Calculated properties

We ran PBE+D4 on GaLiK$_4$F$_8$ (C2/m, #12) (remark: doubtful) and found that its harmonic mean of the directional hole effective masses is 5.956 m0. When TaLaO$_4$ (P$\bar{4}$m2, #115) is calculated with DFT (PBEsol), the harmonic mean of the directional hole effective masses is 3.525 m0. When MnS (I$\bar{4}$m2, #119) is calculated with DFT-LDA (remark: doubtful: the gap is so narrow that the bands may be inverted), the harmonic mean of the directional hole effective masses is 0.713 m0. We ran DFT (PBE) on Hf$_2$GeO$_6$ (Immm, #71) (remark: doubtful) and found that its harmonic mean of the directional hole effective masses is 1.027 m0.